{"compound": "Ca3Cd4ZnO8", "space_group": "C2/m, #12", "method": "r²SCAN + SOC", "valence-band spin-splitting energy [meV]": 0.00, "valence-band spin-splitting coefficient α [eV Å]": 0.00, "energy separation of the spin-split conduction bands [meV]": 0.00, "linear spin-splitting coefficient of the conduction band [eV Å]": 0.00}
{"compound": "Ni2ScSnO6", "space_group": "R3, #146", "method": "r²SCAN+U", "average QTAIM atomic volume of Ni [Å^3]": 8.3, "average QTAIM atomic volume of Sc [Å^3]": 8.5, "average QTAIM atomic volume of Sn [Å^3]": 10.1, "average QTAIM atomic volume of O [Å^3]": 12.0}
{"compound": "Tl3Cu2PdF9", "space_group": "P-3m1, #164", "method": "HSE06", "calculated smallest direct gap [eV]": 2.86}
{"compound": "LaNiCuGaSn", "space_group": "P4/nmm, #129", "method": "r2SCAN", "magnitude of the Ni quadrupole coupling constant [MHz]": 5.48, "highest ν_NQR(Ni) [MHz]": 2.74, "EFG V_zz (Cu) [×10²¹ V/m²]": -1.22, "asymmetry parameter of the electric field gradient at Cu": 0.00, "magnitude of the Cu quadrupole coupling constant [MHz]": 6.50, "highest ν_NQR(Cu) [MHz]": 3.25}